Computed values

With r2SCAN meta-GGA, we obtain for Mn<sub>4</sub>Pd<sub>4</sub>Pt<sub>5</sub> in I4/m a number of electrons in occupied 3d states per Mn atom of 5.4, a manganese 3d band centre (filled states only, Fermi level at zero) of -3.09 eV, a number of electrons in occupied 4d states per Pd atom of 9.4, a palladium 4d band centre (filled states only, Fermi level at zero) of -2.82 eV, a number of electrons in occupied 5d states per Pt atom of 9.1 and a platinum 5d band centre (filled states only, Fermi level at zero) of -3.26 eV.
With r2SCAN meta-GGA, we obtain for SrEuSi<sub>2</sub>N<sub>4</sub> in I-4 a number of electrons in occupied 2p states per N atom of 4.5 and an occupied N 2p band center relative to the valence band maximum of -4.68 eV.